Calculated properties

Q: What does DD-r²SCAN give for Ge on Al's site next to a vacancy of N in wurtzite AlN in P63mc (net spin 1 μB at charge -1 and 0 μB at charge -2, in a metastable form at charge -2) (remark: one charge is never the lowest (negative U); a lower electronic state was found; such values missed their lab check)?
A: The optical ionization energy (vertical) for electron detrapping from charge -2 is 1.93 eV and the vertical transition energy for radiative hole capture, initial charge state -2 is 4.72 eV.

Task: estimate the DD-r²SCAN result for a Be–O defect pair (Be(C)–O(C)) in cubic diamond (carbon) (net spin moment: 1 μB for charge +1, 0 μB for charge 0).
Answer: donor level (+1/0) above Ev 0.52 eV and donor level (+1/0) below Ec 5.06 eV

Q: What does HSE06 (partly with r²SCAN force constants) + T-matrix give for K substituting for Al in alpha-aluminum oxide (defect charge -2, K relaxes away from the ideal site) (remark: not checked against measurements; the defect's scattering is probably a little low; a charged defect's resonance can depend on the cell's size)?
A: The lowest resonant phonon-scattering frequency, sharp or broad, from the scattering phase shifts is 4.6 THz.

Q: What does PBEsol (partly with r²SCAN force constants) + T-matrix and Boltzmann transport give for B substituting for N in wurtzite gallium nitride in P6_3mc (q = -1, spin 1/2, defects at 1×10²⁶ m⁻³, phonon-electron scattering omitted, mean over crystal directions) (remark: the same calculation in r2SCAN missed its lab check on dopants that give free carriers; the defect's scattering is probably a little low; leaves out scattering by the defect's spin or reorientation; the change in the bonds probably reaches beyond the atoms calculated; from a small supercell, whose images affect the defect strongly)?
A: The κ_lat at 300 K with the defect modeled as a pure force-constant perturbation is 97.0 W/m-K.

Q: What does r²SCAN give for Ga(i) diffusion in hexagonal molybdenum monocarbide (MoC) in P-6m2?
A: The Bader charge on Ga at the saddle point is 0.30 e, the local magnetic moment on Ga in the transition state is 0 μB, the relaxation volume at the saddle point is 16.6 Å³, the minimum Ga-C distance at the transition state is 2.03 angstrom and the minimum Ga-Mo distance at the transition state is 2.28 angstrom.

Q: What does r²SCAN+rVV10//rev-vdW-DF2 give for the reaction MoCp(CO)2(NO)* → MoCp(CO)2* + NO* on Mo(321) precovered with 10.8 NH per nm² (1.67 nm² cell) (remark: the same calculation in rev-vdW-DF2 missed its lab check on clean surfaces' barriers; the barrier may be far too high, as the path may not begin at the reactant's lowest pose; only an estimate, as no saddle converged; it binds differently on the clean surface; the clean surface's value is doubtful)?
A: The coverage-induced shift of the transition-state energy from its clean-surface value, both relative to the gas phase is 4.85 eV.

Task: estimate the HSE06 result for an Cl-containing O vacancy near the interface of a SiO2 layer on Si3N4 (0.2 Å into the a-Si3N4 from interface 1) (remark: one site in one model; the defect moves or rebonds away from this site; not checked against measurements).
Answer: energy gain on capture of a free Cl atom (positive if bound) without change of the charge state +1 4.51 eV and detachment energy of chlorine as a free atom when the Fermi level lies at midgap of amorphous Si3N4 1.92 eV

Q: What does HSE06 on r²SCAN+rVV10 geometries give for Hf0.5Zr0.5O2 (polar orthorhombic Pca2₁) doped with Al on 6.25% of the cation sublattice and charge-balanced by vacancies on 1.56% of O sites ((001)-oriented film at +1% epitaxial strain, biaxial, one Hf15Zr15Al2O63 special quasirandom structure, uniform switching through the t-phase) (remark: not checked against measurements; the tetragonal structure is distorted)?
A: The barrier height for polarization switching is 36.3 meV per formula unit.